First-principles data

Q: What does r2SCAN give for Pd5Au2In (space group I4/mmm)?
A: The modulus of elasticity in shear is 45.1 GPa, the Young's modulus E is 124 GPa, the negative ratio of transverse to axial strain is 0.38, the ρ_calc is 13.5 g/cm3, the hydrostatic bulk modulus is 166 GPa and the universal anisotropic index is 1.2.

Task: estimate the r2SCAN+rVV10 result for BaPdAuBi2 (space group P21/m).
Answer: formation energy from the elements -0.6 eV/atom

Task: estimate the r2SCAN result for Hf3FeN (space group Cmcm).
Answer: magnitude of the Fe spin magnetic moment with spin-orbit coupling 1.67 μ_B

Q: What does r2SCAN give for Sc8As4S3 (space group C2/m) (remark: metallic, and in good metals electrons carry most of the heat)?
A: The electronic thermal conductivity LσT at room temperature (Wiedemann–Franz) is 16 W/m-K, the Pugh's ratio B/G is 1.50, the longitudinal sound velocity v_L is 6.33 km/s, the speed of sound (transverse waves) is 3.76 km/s, the Debye sound velocity v_D is 4.17 km/s, the θ_D is 456 K and the minimum lattice thermal conductivity is 1.0 W/m-K.

Q: What does r2SCAN give for CsIn(HPO4)2 (space group P-1)?
A: The m*_DOS (electrons) is 0.52 m0, the N_c at room temperature is 9.3e+18 cm⁻³, the CB1–CB2 separation is 1.50 eV, the effective mass (holes) is 18 m0, the hole DOS effective mass is 13 m0 and the effective DOS N_v (T = 300 K) is 1.2e+21 cm⁻³.

Task: estimate the r2SCAN+rVV10 result for C12H20Ca2CuN6O22 (space group P-1).
Answer: shortest O–H bond length 0.97 Å, shortest C–H bond length 1.08 Å, shortest C–O bond length 1.23 Å, shortest O–N bond length 1.24 Å, shortest C–N bond length 1.32 Å and shortest Cu–O bond length 1.96 Å

Task: estimate the r2SCAN result for Ca3CuGe3 (space group C2/m).
Answer: ⟨ε_2^inter⟩ (800–2500 nm) 9.8

Task: estimate the r2SCAN result for the 121Sb Mössbauer parameters of ScRuRhSb (space group F-43m).
Answer: δ(Sb) relative to InSb 3.39 mm/s and nuclear quadrupole coupling constant of antimony 0.00 mm/s